First-principles data

Compound  Symmetry  Method  Atomic volume [Å³/atom]
Ta3TiS6  Pmma, orthorhombic  r2SCAN+rVV10  17.8
HfBe2Ba2O6  R-3m, rhombohedral  DFT (r2SCAN)  13.3
ZrMnSi  Pnma  DFT (r2SCAN)  16.2
MoNi16Si7O32  P-43m, cubic  r2SCAN+U  9.5
Zn2PCl  I-42d  r2SCAN+rVV10  21.5
TaLi7O6  P-1, triclinic  r2SCAN+rVV10  8.9
In2As3P3  R3m  r2SCAN+rVV10  21.5
Hf23PaTlSi7O64  P1, triclinic  DFT (r2SCAN)  10.8